Calculated properties

crystal & system & theory & result \\
\hline
gaseous PCl2Br & name: bromodichlorophosphine & ωB97M-V without VV10//ωB97X-D3(BJ) & dipole moment 0.54 D; mean static electronic polarizability 11.5 Å³ \\
K–Mo pair (neutral atoms, isolated) & lowest electronic state found, positive if the Mo end is positive & scalar-relativistic r²SCAN & dipole moment (0.25 Å apart) 1.48 D; dipole moment (0.3 Å apart) 0.34 D; dipole moment (0.35 Å apart) 0.39 D; dipole moment (0.4 Å apart) -2.63 D; dipole moment (0.45 Å apart) -3.06 D; dipole moment (0.5 Å apart) 0.80 D \\
gaseous SiH3N(CH2)(CH3) & - & ωB97X-D3(BJ) & dipole moment 0.97 D \\
Cr–Ir pair (neutral atoms, isolated) & lowest electronic state found, positive if the Ir end is positive & scalar-relativistic r²SCAN & dipole moment (1.3 Å apart) -0.16 D; dipole moment (1.4 Å apart) -0.29 D; dipole moment (1.5 Å apart) -0.44 D; dipole moment (1.6 Å apart) -0.69 D; dipole moment (1.8 Å apart) -1.66 D; dipole moment (2 Å apart) -2.87 D \\
Te–Tl pair (neutral atoms, isolated) & lowest electronic state found, positive if the Tl end is positive & scalar-relativistic r²SCAN & dipole moment (0.4 Å apart) -2.44 D; dipole moment (0.45 Å apart) 0.10 D; dipole moment (0.5 Å apart) 0.11 D; dipole moment (0.6 Å apart) -0.63 D; dipole moment (0.7 Å apart) -1.17 D; dipole moment (0.8 Å apart) -0.14 D \\
K–W pair (neutral atoms, isolated) & lowest electronic state found, positive if the W end is positive & scalar-relativistic r²SCAN & dipole moment (0.7 Å apart) -0.57 D; dipole moment (0.8 Å apart) 1.03 D; dipole moment (0.9 Å apart) -0.77 D; dipole moment (1 Å apart) -0.48 D; dipole moment (1.1 Å apart) 0.10 D; dipole moment (1.2 Å apart) 0.31 D \\
Se–Hg pair (neutral atoms, isolated) & lowest electronic state found, positive if the Hg end is positive & scalar-relativistic r²SCAN & dipole moment (0.8 Å apart) -0.41 D; dipole moment (0.9 Å apart) -1.28 D; dipole moment (1 Å apart) -0.49 D; dipole moment (1.1 Å apart) 0.28 D; dipole moment (1.2 Å apart) 0.87 D; dipole moment (1.3 Å apart) 1.33 D \\
gaseous Al(SiMe3)Cl2 & - & PBE0-D3(BJ) & dipole moment 3.17 D; HOMO energy -7.47 eV; computed HOMO-LUMO gap 5.90 eV; zero-point energy 301.2 kJ/mol; standard entropy at 298 K 465 J/(mol K); harmonic wavenumber of the strongest infrared band 868 cm-1 \\